Calculated properties

SnPtSe2S2 (space group Cm), (1,1) superlattice | DFT (LDA) (remark: doubtful: the gap is so narrow that the bands may be inverted) | mean electron effective mass: 0.35 m_e
Co2Pt2CuNi (space group Pmm2), (1,1) superlattice | PET-OMat-S (machine-learned potential) | formation energy: -0.1 eV/atom